At the DD-r2SCAN level, N at an interstitial site in monoclinic HfO$_{2}$ (total magnetization (μB): 1 for q = -2, 0 for q = -3) (remark: one charge is never the lowest (negative U); the same atoms are lower as another defect) shows an offset ΔQ of the potential energy curve minima for charge states -2 and -3 of 7.49 amu^½ Å and a largest shift in atomic position between the relaxed -2 and -3 charge states of 0.46 angstrom.
At the HSE06 (partly with r2SCAN force constants) + T-matrix and Boltzmann transport level, Be at a substitutional site in Si (q = -2, defect density 1×10²⁰ cm⁻³, without phonon-carrier scattering) (remark: the same calculation in r2SCAN missed its lab check on dopants that give free carriers) shows an avg. phonon-defect relaxation rate 1/τ$_{def}$ (f = 1 THz) of 0.029 ns⁻¹, an avg. phonon-defect relaxation rate 1/τ$_{def}$ (f = 1.5 THz) of 0.14 ns⁻¹, an avg. phonon-defect relaxation rate 1/τ$_{def}$ (f = 2 THz) of 0.46 ns⁻¹, an avg. phonon-defect relaxation rate 1/τ$_{def}$ (f = 3 THz) of 2.9 ns⁻¹, an avg. phonon-defect relaxation rate 1/τ$_{def}$ (f = 4 THz) of 13 ns⁻¹ and an avg. phonon-defect relaxation rate 1/τ$_{def}$ (f = 6 THz) of 24 ns⁻¹.